First-principles data

According to RPBE, In2Al3P2As3 (space group R3m) has a mh* (harmonic average over directions) of 0.219 m₀.

At the GLLB-SC level, Ge3Si13 (space group No. 8) (+1.6% biaxial strain parallel to (001), zero out-of-plane strain) shows a calculated lowest direct bandgap of 1.271 eV.

According to LDA, h-BN (space group P63/mmc) (+3% biaxial strain in the (0001) plane, other dimensions held) has a strain energy per atom of 50.86 meV per atom and an average of the two in-plane principal stresses (tension taken as positive) of 28.91 GPa.

According to PBE, Pb3ZrTi2O9 (space group No. 99) has a lattice parameter a of 3.924 Å, a unit-cell edge length c of 13.99 Å, a crystallographic density Dx of 7.341 g/cm³ and a mean nearest-neighbour distance of 2.038 Å.

At the r2SCAN level, Pb5SSe4 (space group No. 71) (uniaxial strain ∥ [001]: +3.6%) shows a mh* (harmonic average over directions) of 0.145 m₀, a strain energy per atom of 6.689 meV per atom and a uniaxial tensile stress (negative in compression) of 2.087 GPa.

At the HSE06@PBE level, Be2ZnBr6 (space group No. 21) shows a calculated lowest direct bandgap of 4.867 eV.

According to AM05, LaPd2P2 (space group No. 139) (remark: without LO-TO splitting) has a highest-frequency Γ mode without LO–TO splitting of 403 cm^-1.

In the lab, InN (P63mc) shows a formation enthalpy of -4.2 kcal/mol (298 K). According to PET-OMAD-S (machine-learned potential), rock-salt InN (space group Fm-3m) (started as Cmcm) has a formation energy of 0.15 eV per atom.

According to PET-OMat-S (machine-learned potential), SnSi2GeO8 (space group No. 5) (uniaxial strain ∥ [010]: +2.4%) has a strain energy per atom of 0.900 meV per atom and a uniaxial tensile stress (negative in compression) of 0.767 GPa.

According to PBEsol, Eu2AgCuAs2 (space group P-6m2) has a magnetic moment per atom of 2.33 Bohr magnetons per atom.

According to PBE, SnSi7 (space group No. 115) has a Debye temperature (elastic) of 501.3 K.

At the r2SCAN level, PtCu5Al2 (space group No. 166) (at a pressure of 4 GPa) shows a near-Fermi-level density of states (DOS, window half-width ≈ 0.2 eV) of 0.240 states/eV per atom.